KTlTe(210) surface in Pnma | r2SCAN+rVV10 | ionization potential 3.73 eV
KSbO3(0001) surface in R-3 | r2SCAN+rVV10 | ionization potential 4.18 eV
TlAgS in Pnma, (100) surface | r²SCAN | ionization potential 3.91 eV
Sc2O2S(01-11) surface in P-3m1 | r²SCAN | ionization potential 5.51 eV
CaGa4O7 in C2/c, (111) surface | r²SCAN | ionization potential 6.32 eV
NaCa2AlSe4(010) surface in Pmn2_1 | r²SCAN | ionization potential 5.17 eV
Be2GeSiN4 in P-4m2, (114) surface | r²SCAN | ionization potential 6.29 eV
Tl2Cd3Te4(001) surface in Ibam | r²SCAN | ionization potential 4.47 eV